Computed values

Task: estimate the r2SCAN+rVV10 result for one Sc atom on free-standing pristine monolayer h-BN (where it lands).
Answer: Bader charge of Sc 0.54 e, Hirshfeld spin population of Sc, N↑ − N↓ 2.13 μ_B, total spin moment of the cell 3 μ_B, shortest Sc-N distance 2.53 Å and shortest Sc-B distance 2.54 Å

Q: What does r2SCAN on r2SCAN+rVV10 geometries give for a surface Si atom (bonded to 3 O, and to F of the adsorbate; 1.3 Å below the adsorbate-free surface's top heavy atom; one of 2 alike) beside reacted ClF3 (split into ClFO (with O from the slab, with no bond to the surface) and 2 × F (on Si)) on dried non-crystalline SiO2 with strained, surface-exposed Si and free OH at an areal density of 1.4 nm⁻² (coverage = 0.69/nm2) (remark: one small patch, and a learned potential made the glass; the surface is metastable, as it has a lower form; other products may be lower)?
A: The Bader effective charge of silicon in the ground state is 3.23 e, the net Bader charge of the core-ionized silicon atom, core-hole charge included is 3.47 e and the initial-state Si 2p3/2 CLS range over like atoms (max − min) is 0.08 eV.

Task: estimate the HSE06 result for an O vacancy in amorphous In-Ga oxide (In:Ga = 2:1) (180-atom sample no. 1) (remark: a learned potential made the glass; not checked against measurements).
Answer: long-range diffusion barrier relative to the most stable site, q = +2 1.23 eV

Task: estimate the r2SCAN result for the O interstitial (O(i)) in TiSi2 (space group Fddd) (ground-state configuration, O adjacent to 2 Si and 1 Ti).
Answer: lowest of the three local vibrational mode energies of O (host atoms fixed) 30 meV, ħω_2 of O in the frozen host (ω_1 ≤ ω_2 ≤ ω_3) 65 meV and highest O vibrational frequency ħω in the rigid-lattice approximation 75 meV

Q: What does HSEsol give for Sn on Ga's site next to Zn on Ga's site in InGaZnO4 (space group P2/m) (with its cations ordered, in its lowest form at each charge) (remark: not checked against measurements)?
A: The lowest principal value of the force dipole tensor at defect charge q = 0 (positive when it dilates the crystal) is 9.9 eV, the P_2 (q = 0), elastic dipole tensor eigenvalue with P_1 ≤ P_2 ≤ P_3 (positive for expansion) is 11.7 eV and the P_1 in the 0 charge state (elastic dipole principal values ordered P_1 ≥ P_2 ≥ P_3, positive for dilatation of the crystal) is 11.7 eV.

Task: estimate the PBE0-D3(BJ)//ωB97X-D3(BJ) result for the gas-phase ion-pair formation e⁻ + GeF4(NCMe) → GeF4⁻ + MeCN⁺ + e⁻ (NCMe: acetonitrile) (remark: not checked against measurements).
Answer: minimum energy thermochemically required for the reaction at 0 K 10.60 eV

Q: What does rev-vdW-DF2//r2SCAN+rVV10 give for the reaction [CH3S]* + Mo(CO)6 → [CH3S]Mo(CO)5* + CO at a full inhibitor layer of methanethiol (bound by MeSH → CH3S* + ½ H2; 7.8 per nm²) on bare Mo(110) (1.54 nm² cell) (remark: not checked against measurements; a product has no bond to the surface, and might desorb)?
A: The reaction energy to the adsorbed products, relative to the separated reactants is 0.93 eV and the energy of the separated products relative to the separated reactants is 1.12 eV.

Task: estimate the r2SCAN result for an Au-on-Si substitution (AuSi) in WSi2 (space group I4/mmm) (rich limits from the elemental reference phases or the onset of spontaneous vacancy formation, neglecting secondary compound phases) (remark: not checked against measurements; may not be converged with the cell's size).
Answer: Au impurity formation energy in the W-rich limit, referenced to bulk Au 2.23 eV and Au impurity formation energy in the Si-rich limit, referenced to bulk Au 2.70 eV

Task: estimate the r2SCAN+rVV10 result for an adatom of H on free-standing monolayer WS2 (2H) under 2% biaxial compression (remark: not checked against measurements).
Answer: neutral defect formation energy referenced to H2 gas 1.90 eV

Task: estimate the PBEsol ΔSCF on r2SCAN+rVV10 geometries result for a Si atom (in C4H12NSi; bonded to N and 2 C, and to O of the surface) of reacted SiMe3(NMe2) (split into C4H12NSi (on Ir and O) and CH3 (on O)) on Ir(111)-(2×2) with 0.25 ML of O in fcc sites (coverage = 0.98/nm2) (remark: its lab check passed, but had no case like this; other products may be lower).
Answer: binding energy of the Si 2p3/2 photoemission line (zero at the Fermi level, calibrated using one measured line) 101.57 eV

Task: estimate the ωB97X-D3(BJ) result for gaseous RuI2(CO)3⁻ (doublet, anion of: tricarbonyldiiodoruthenium).
Answer: stockholder (Hirshfeld) charge on Ru 0.17 e, Hirshfeld charge per I atom -0.39 e, Hirshfeld q_min(CO ligand) -0.14 e, most positive stockholder (Hirshfeld) charge on a single carbon monoxide ligand -0.10 e, Hirshfeld spin on Ru 0.62 and Hirshfeld spin population on each I atom 0.06

Task: estimate the PW6B95-D3(BJ)//ωB97X-D3(BJ) result for the reactant complex of the gas-phase oxidative addition Ir(MeCp) + SiH2Cl2 → IrH(SiHCl2)(MeCp) (spin triplet) (remark: not checked against measurements; strong spin-orbit coupling is left out).
Answer: H(298 K) − ΣH(free reactants, 298 K) -115.4 kJ/mol

Q: What does ωB97M-V//ωB97X-D3(BJ) give for the process S3(g) + e⁻ → S2(g) + S⁺(g) + 2e⁻ (parent molecule: trisulfur) (remark: not checked against measurements)?
A: The minimum energy thermochemically required for the reaction at 0 K is 12.90 eV.

Task: estimate the ωB97M-V//ωB97X-D3(BJ) result for the gas-phase dissociative electron attachment e⁻ + BCl(NMe2)2 → B(NMe2)2⁻ + Cl (remark: not checked against measurements).
Answer: minimum energy thermochemically required for the reaction at 0 K 5.33 eV

Task: estimate the PBE0-D3(BJ) result for the gas-phase reaction SiH3(NiPr2) + H2O → SiH3(OH) + HNiPr2.
Answer: absolute value of the TS imaginary frequency 1053 cm-1, d(O-H) of the breaking bond in the transition state 1.260 Å, d(Si-N) of the breaking bond in the transition state 1.859 Å, N···H separation in the TS structure for the nascent bond 1.228 Å and Si···O separation in the TS structure for the nascent bond 2.131 Å

Q: What does HSE06 (partly with r2SCAN force constants) + T-matrix and Boltzmann transport give for Ca on C's site in C (space group Fd-3m) (charge -2, no free-carrier scattering) (remark: the same calculation in r2SCAN missed its lab check on dopants that give free carriers; rough, as it's largely extrapolated to long waves; from a small supercell, whose images affect the defect strongly)?
A: The phonon heat conductivity for 1 × 10²¹ defects per cubic centimeter at 300 K is 107 W/m·K.